elemental fluorine (F) in No. 12, external pressure of 3 GPa | HSE06+D3 | lowest optical phonon at the zone centre (negative if imaginary): 85.33 cm⁻¹
SnMnNa2I6 in No. 146 | HISS | lowest optical phonon at the zone centre (negative if imaginary): 37.46 cm⁻¹
CsKBr2 in Fm-3m | PET-OMat-S+D3(BJ) (machine-learned potential) | lowest optical phonon at the zone centre (negative if imaginary): 69.22 cm⁻¹
MoV5 in No. 164, biaxially strained by +1.2% in the (0001) plane | GGA-PBEsol | lowest optical phonon at the zone centre (negative if imaginary): 174.3 cm⁻¹